MoPt2-type WPt$_2$
functional: vdW-DF3-opt2
D(E) averaged from about 0.4 eV below to about 0.4 eV above E$_F$: 0.513 states/eV per atom